1. monoclinic RbFeS$_{2}$ (C2/c, no. 15), (001) facet, 4.8 Å thin film: PBEsol mean distance to the nearest neighbour 2.411 Å, distance between the film's outermost nuclei 3.529 Å, shortest distance between two atoms 2.061 Å
2. orthorhombic Mg$_{2}$FeGa$_{3}$ (Cmcm, no. 63), (010) facet, 8.5 Å thin film: r2SCAN mean distance to the nearest neighbour 2.608 Å, distance between the film's outermost nuclei 7.356 Å, shortest distance between two atoms 2.407 Å
3. InAl3N4 (R3m), (11-20) surface, 6.4 Å film: HSE06 mean distance to the nearest neighbour 1.851 Å, distance between the film's outermost nuclei 5.391 Å, shortest distance between two atoms 1.775 Å
4. IrNiSe4 (C2/m), sheet, 1 layer: r2SCAN+D3(BJ) mean distance to the nearest neighbour 2.404 Å, height between the outermost atoms 2.725 Å, lattice constant a 3.638 Å, lattice constant b 5.986 Å
5. rhombohedral ordered Cd$_{0.8}$Zn$_{0.2}$S (R3m, no. 160), (11$\bar{2}$0) facet, 8.1 Å thin film: HSE06 mean distance to the nearest neighbour 2.428 Å, distance between the film's outermost nuclei 6.584 Å, shortest distance between two atoms 2.268 Å
6. BaMo$_{3}$Te$_{3}$, thin film exposing the (0001) face, around 11 angstroms thick, outermost barium swapped out for thallium: PBEsol mean distance to the nearest neighbour 2.787 Å, height between the outermost atoms 9.346 Å, distance from a replaced site to the nearest atom of the rest of the film 3.465 Å
7. rhombohedral Al$_{2}$NP (R3m, no. 160), (11$\bar{2}$0) facet, 5.2 Å thin film: r2SCAN mean distance to the nearest neighbour 1.961 Å, distance between the film's outermost nuclei 4.288 Å, shortest distance between two atoms 1.800 Å
8. rhombohedral AgCu (R$\bar{3}$m, no. 166), (11$\bar{2}$0) facet, 8.3 Å thin film: r2SCAN mean distance to the nearest neighbour 2.591 Å, distance between the film's outermost nuclei 7.057 Å, shortest distance between two atoms 2.496 Å
9. monoclinic ordered Hf$_{0.75}$Ti$_{0.25}$S$_{1.5}$Se$_{0.5}$ (Cm, no. 8), nanosheet, 1L: HSE06+D3 mean distance to the nearest neighbour 2.506 Å, height between the outermost atoms 3.261 Å, lattice constant a 3.602 Å, lattice constant b 12.45 Å
10. BaNiGe (Cmce), (001) surface, 11.6 Å film: r2SCAN mean distance to the nearest neighbour 2.585 Å, distance between the film's outermost nuclei 10.27 Å, shortest distance between two atoms 2.196 Å
11. TaV5C4, (100) film, about 12 Å thick (on the ordered crystal's own axes), with W for the outermost V: PBEsol mean distance to the nearest neighbour 2.036 Å, height between the outermost atoms 10.80 Å, distance from a replaced site to the nearest atom of the rest of the film 2.009 Å
12. rhombohedral CaPdAgZn (R3m, no. 160), (11$\bar{2}$0) facet, 4.4 Å thin film: r2SCAN mean distance to the nearest neighbour 2.653 Å, distance between the film's outermost nuclei 2.621 Å, shortest distance between two atoms 2.457 Å